Computed values

According to DFT-r2SCAN, tau-Co21Ti2B6 has a net moment of 0.88 μB per atom.
At the HSE06 with spin-orbit coupling where it matters, over all directions level, Cd2Al2O5 (cadmium aluminum oxide) (space group R3m, no. 160) shows a mean electron mass of 0.33 electron masses.
According to DFT-r2SCAN, CdInPS (space group R3m) has an energy of formation of -0.58 eV per atom.
According to DFT-r2SCAN, CdInAlO4 (cadmium indium aluminum oxide) (space group Cmcm, no. 63) has a net moment of 0.00 μB per atom.
According to DFT-r2SCAN, ZrGa26As27 (zirconium gallium arsenide) (space group F-43m, no. 216) has a shear modulus of 39 GPa and a Young's modulus of 98 GPa.
At the derived from HSE06, and from the study of self-trapping (r2SCAN, with the carrier's self-interaction removed), with any spin-orbit correction level, SrV2O6 (space group Pnma) shows a calculated band gap, with any spin-orbit shift, less the depth of the self-trapped electron's level of 3.01 eV.
At the HSE06 with spin-orbit coupling level, InSbTe3 (space group P21/m, no. 11) shows a calculated band gap of 0.00 eV.
According to r2SCANh, In7Ga24ZrN32 (indium gallium zirconium nitride) (space group P-43m, no. 215) has a volume of 12.3 Å³ per atom.
According to DFT-HSE06, Co16Ge7VO32 (space group P-43m, no. 215) has a density of 5.79 g/cm³ and an energy above competing phases of 3 meV/atom.
According to DFT-r2SCAN, LaAg3S3 (space group R-3) has an energy of formation of -0.96 eV per atom.
According to RPBE, the Au (110) surface (space group Fm-3m, no. 225) has a work function of 4.86 eV. Experiment gives it a work function of 5.2 eV (fcc, single crystal, (110) face).
According to r2SCAN+rVV10, Mg2GeSe4 (space group I-4, no. 82) has a volume of 25.8 Å³ per atom.
According to DFT-r2SCAN, Rh2ZnB (space group Cmcm) has a net moment of 0.00 μB per atom.
At the DFT-r2SCAN level, the Au-Ga-Al compound Au3GaAl2 (space group P21/m, no. 11) shows a shear modulus of 41 GPa and a Young's modulus of 110 GPa.
At the DFT-r2SCAN level, Ca2Ti3O8 (calcium titanium oxide) (space group C2/m, no. 12) shows a calculated band gap of 3.24 eV.
At the DFT-r2SCAN level, a (103)-oriented surface of Gd-Al compound GdAl4 (space group Imma, no. 74) shows a work function of 4.11 eV.